Calculated properties

SrPdAg4 [P-6m2, #187], neutral Sr monovacancy, 36-atom cell
functional: HSE03
mean density of states in a window of roughly ±0.4 eV centred on E_F: 0.240 states/eV per atom